First-principles data

crystal & space group & system & theory & remark & result \\
\hline
MgZn2O3 & P3m1 & Li substituting for Mg (site 1 of 2), 1 in 6 & WC & doubtful & net spin moment of the cell 0.258 μB; largest spin moment on one atom 0.029 μB \\
ordered Sc$_{0.25}$In$_{0.25}$Al$_{0.5}$N & Pm, #6 & germanium dopant on a nitrogen site (next to 3 Al and 1 In), 1 out of 16 & optB88-vdW & - & net spin moment of the cell 1 μB; largest spin moment on one atom 0.382 μB \\
BeZnO$_2$ & P3m1, #156 & lithium dopant on a beryllium site, 1 out of 9 & PBE+D3(BJ) & doubtful & net spin moment of the cell 0.008 μB; largest spin moment on one atom 0.001 μB \\
ordered Mg$_{0.4}$Zn$_{0.6}$O & R$\bar{3}$m, #166 & copper dopant on a zinc site (site 1 of 2), 11.1% Cu-doped & PBE & - & net spin moment of the cell 1 μB; largest spin moment on one atom 0.589 μB \\
SiCO$_4$ & P2, #3 & neutral vacancy on the silicon sublattice (site 2 of 2), 36-atom host supercell & PBEsol & - & net spin moment of the cell 4 μB; largest spin moment on one atom 0.587 μB \\
ordered NaCl$_{0.75}$Br$_{0.25}$ & Immm, #71 & selenium dopant on a chlorine site (site 1 of 2), 8.33% Se doping, -0.75% biaxial strain in the (100) plane & PBE+D3(BJ) & - & net spin moment of the cell 1.002 μB; largest spin moment on one atom 0.478 μB \\
Li2BaTa2O7 & I4/mmm & neutral Li vacancy, 24-atom cell & PBE0 & doubtful & net spin moment of the cell 0.500 μB; largest spin moment on one atom 0.163 μB \\
ordered NiZr$_{0.5}$Ti$_{0.5}$O$_3$ & R3, #146 & lithium dopant on a nickel site (site 1 of 2), 1 out of 8 & PBE & doubtful & net spin moment of the cell 13 μB \\
Na$_6$PBi & P$\bar{6}$m2, #187 & neutral vacancy on the sodium sublattice (11-fold site), 24-atom host supercell & PBEsol & doubtful & net spin moment of the cell 0.187 μB; largest spin moment on one atom 0.019 μB \\
2H-SiC & P6$_3$mc, #186 & neutral vacancy on the silicon sublattice, 48-atom host supercell & r²SCAN & doubtful: the cell isn't fully relaxed & net spin moment of the cell 2 μB; largest spin moment on one atom 0.401 μB \\
delafossite CuAlO$_2$ & R$\bar{3}$m, #166 & cadmium dopant on an aluminum site, 1 out of 7 & mBJ & - & net spin moment of the cell 1 μB; largest spin moment on one atom 0.182 μB \\
In$_5$AlSb$_6$ & Pmm2, #25 & neutral vacancy on the antimony sublattice (site 2 of 4), 24-atom host supercell & PBEsol & doubtful & net spin moment of the cell 0.087 μB; largest spin moment on one atom 0.008 μB \\
ordered AlAs$_{0.5}$Sb$_{0.5}$ & P3m1, #156 & neutral arsenic on the aluminum site (site 6 of 6), 48-atom host supercell & r2SCAN+D4 & - & net spin moment of the cell 0.001 μB; largest spin moment on one atom 0.000 μB \\
CsAgO & I4/mmm, #139 & lead dopant on a silver site, 25% Pb-doped & PBE+D3(BJ) & - & net spin moment of the cell 1 μB; largest spin moment on one atom 0.711 μB \\
ZrSiC2 & P3m1 & Nb substituting for Zr (site 1 of 3), 8.33% Nb & WC & doubtful & net spin moment of the cell 0.208 μB; largest spin moment on one atom 0.035 μB \\
ordered Cd$_{0.5}$Mg$_{0.5}$S$_{0.5}$Se$_{0.5}$ & Pmm2, #25 & phosphorus dopant on a sulfur site, 1 out of 8 & PBEsol & - & net spin moment of the cell 1 μB; largest spin moment on one atom 0.317 μB \\
BaNiSe$_2$ & R$\bar{3}$m, #166 & arsenic dopant on a selenium site, 1 out of 16 & PBEsol & doubtful: the moment doesn't fit the electron count, so bands are partly filled on this k-mesh & net spin moment of the cell 3.124 μB; largest spin moment on one atom 1.104 μB \\
antiferroelectric orthorhombic PbHfO$_3$ & - & neutral vacancy on the lead sublattice (8-fold site), 40-atom host supercell & vdW-DF-C09 & doubtful & net spin moment of the cell 0.389 μB; largest spin moment on one atom 0.039 μB \\
demicheleite-(Cl) (BiSCl) & - & neutral vacancy on the chlorine sublattice, 24-atom host supercell & PBE+D3(BJ) & doubtful & net spin moment of the cell 0.333 μB; largest spin moment on one atom 0.032 μB \\
ordered YTa$_{0.5}$Nb$_{0.5}$O$_4$ & C2, #5 & hafnium dopant on an yttrium site (site 1 of 2), 1 out of 4 & PBE & - & net spin moment of the cell 0.999 μB \\
ordered Sn$_{1.5}$Ge$_{1.5}$N$_4$ & R3, #146 & carbon dopant on a nitrogen site (next to 3 Sn), 1 out of 16 & vdW-DF-cx & - & net spin moment of the cell 1 μB; largest spin moment on one atom 0.543 μB \\
ZrPtGe & F$\bar{4}$3m, #216 & silver dopant on a platinum site, 1 out of 8 & PBEsol & doubtful & net spin moment of the cell 0.265 μB; largest spin moment on one atom 0.013 μB \\
γ-AlH$_3$ & - & neutral vacancy on the aluminum sublattice (site 1 of 2), 48-atom host supercell & PBEsol & - & net spin moment of the cell 0.999 μB; largest spin moment on one atom 0.157 μB \\
MnAl$_2$O$_4$ spinel & - & neutral aluminum on the manganese site, 28-atom host supercell & PBE & doubtful: the moment doesn't fit the electron count, so bands are partly filled on this k-mesh & net spin moment of the cell 5.071 μB; largest spin moment on one atom 4.260 μB \\